Computed values

r2SCAN+D3(BJ) gives a sheet of Lu2PbCl2 in R-3m (1 layer) an average nearest-neighbor distance ⟨d_NN⟩ of 2.833 Å, a height difference Δz between the highest and lowest atoms of 6.406 Å and a lattice parameter a of 4.135 Å.